Simulation summary

tetragonal AgNiZr₄ (P4/mcc, #124) by EAM (force field) -> polycrystalline shear modulus in the Voigt-Reuss-Hill approximation 21.13 GPa, Young's modulus E in the Hill approximation 59.50 GPa, C11 122.1 GPa, C12 113.9 GPa, C13 86.06 GPa, C33 149.5 GPa